Computed values

ordered YIn0.5Ga0.5S3 (P-6m2), under 1.5 GPa pressure; DFT-PBEsol; calculated minimum direct band gap: 0.431 eV
SbAlP2 (R3m); BLYP (remark: doubtful: it includes the strain energy of another functional's geometry); ΔEf: -0.23 eV per atom